First-principles data

CaGa$_2$Sb$_2$O$_7$ [R32] was studied in r2SCAN (remark: doubtful), where its directional harmonic mean hole mass ⟨1/m$_h$*⟩⁻¹ equals 1.466 m0.
Ga2NP [R3m] (+3% biaxial strain in the (0001) plane, other dimensions held) was studied in SevenNet-0 (machine-learned potential), where its strain energy equals 14.92 meV/atom and its direction-averaged in-plane stress σ$_{ip}$ (positive for tension) equals 4.683 GPa.
LaWO4 [Cmmm] was studied in MACE-MPA-0 (machine-learned potential), where its Hill shear modulus equals 49.06 GPa, its Hill-averaged Young's modulus equals 132.5 GPa, its ν (Hill average) equals 0.350, its longitudinal wave velocity of the polycrystalline aggregate equals 5.470 km/s, its transverse elastic wave velocity in the polycrystal equals 2.626 km/s and its Debye characteristic temperature from elastic data equals 356.1 K.
Within AM05, VZn3 [Fmmm] is found to have a net magnetic moment μ of 0.5 μ_B/atom.
Within PBEsol, V$_5$Ni [Cmmm] (P = 3 GPa) (remark: without LO-TO splitting) is found to have a maximum zone-center phonon frequency (no LO-TO splitting) of 312 cm^-1.
Ag$_2$LaPtGa [I4mm] was studied in PET-MAD-S 1.6 (machine-learned potential), where its formation enthalpy equals -0.6 eV per atom.
AgSnBr$_3$ [P1] was studied in PBEsol, where its lowest zone-centre optic mode frequency (negative when imaginary) equals 22.30 cm^-1, its average high-frequency dielectric constant equals 4.946 and its polarization-averaged long-wavelength refractive index equals 2.224.
Within WC, Ta$_4$Mo$_3$ [R$\bar{3}$m] (cell parameters taken from V$_4$Mo$_3$) is found to have an average DOS within approximately ±0.2 eV of the Fermi level of 0.476 states/eV per atom.